With LDA, we obtain for hexagonal ZnO (layered, sheets fixed flat) with an average Mg cation-site occupancy of 25% and the dopants limited to every second layer perpendicular to c (Zn36Mg12O48 supercell, zero stress) (remark: not checked against measurements) an energy relative to the wurtzite phase of 67.9 meV per formula unit.
Calculations on ZB Al0.75Sc0.25N:Ca (Ca on 18.8% of cation sites, compensating V_N on 6.25% of N sites) (σ = 0, single SQS configuration, Al27Sc12Ca9N45) with r²SCAN+rVV10 (remark: not checked against measurements) yield an energy relative to the wurtzite phase of 102.3 meV per formula unit.
With PBEsol, we obtain for zinc blende AlN with B on 25% of the cation sites (stress-free, one quasi-random Al36B12N48 cell) (remark: not checked against measurements) an energy relative to the wurtzite phase of 8.3 meV per formula unit.
With HSE06 on r²SCAN+rVV10 geometries, we obtain for B3-type AlN with B at 8.33% cation-site occupancy (σ = 0, single SQS configuration, Al44B4N48) (remark: not checked against measurements) an energy relative to the wurtzite phase of 49.5 meV per formula unit.